r2SCAN predicts that the Ba-Zn-In compound Ba₂ZnIn (P4/mmm) has a volume-normalised absorption cross-section of a small spherical particle in water over 400–700 nm of 38 μm²/μm³ and a volume-normalised absorption cross-section of a small spherical particle in water over 700–1350 nm of 7.2 μm²/μm³. r2SCAN gives tantalum niobium silicide (TaNb₄Si₃) (I4/mcm) a volume-normalised absorption cross-section of a small spherical particle in water over 400–700 nm of 12 μm²/μm³ and a volume-normalised absorption cross-section of a small spherical particle in water over 700–1350 nm of 4.3 μm²/μm³.